Calculated properties

formula  symmetry  functional  result
K9Fe2O7  P213  r²SCAN+U  energy separation to the next valence band of the same spin 0.00 eV; splitting between the highest spin-up and highest spin-down valence states 0.26 eV
Co2TeO3  C2/c  r²SCAN+U  energy separation to the next valence band of the same spin 0.00 eV
LaMnInSe3  P21/m  r²SCAN+rVV10  energy separation to the next valence band of the same spin 0.34 eV
KAgBiCl6  C2  r²SCAN+rVV10  energy separation to the next valence band of the same spin 0.01 eV
CaCrAs2O7  P21/c  r²SCAN+U  energy separation to the next valence band of the same spin 0.00 eV
BaAgPb2F8  P-1  DFT (r2SCAN)  energy separation to the next valence band of the same spin 0.17 eV
PbCuCmSe3  Cmcm  r²SCAN+rVV10  energy separation to the next valence band of the same spin 0.00 eV
Sr4Mn3O10  Cmce  r²SCAN+U  energy separation to the next valence band of the same spin 0.00 eV
Cs2Rb2RhO4  C2/m  DFT (r2SCAN)  energy separation to the next valence band of the same spin 0.15 eV
Fe3O2F4  Pm  r²SCAN+U  energy separation to the next valence band of the same spin 0.06 eV; splitting between the highest spin-up and highest spin-down valence states 0.98 eV
CuMn2InSe4  I-42m  r²SCAN+rVV10  energy separation to the next valence band of the same spin 0.00 eV
MnHfSb2O8  Cmmm  r²SCAN+U  energy separation to the next valence band of the same spin 0.12 eV